DFT results

crystal, system, method, remark, Hf character at the bottom of the conduction band [%], CBM spin splitting (minority − majority) [eV]
InAs (space group F-43m) doped with 5.6×10²⁰ cm⁻³ Hf occupying 3.12% of the In sublattice, "periodic array of neutral dopants, at the undoped r2SCAN+rVV10 lattice, no spin-orbit coupling", LAK on r2SCAN geometries, "not checked against measurements; dopant states pin the Fermi level, so the carrier count is an estimate", 0.6, 0.008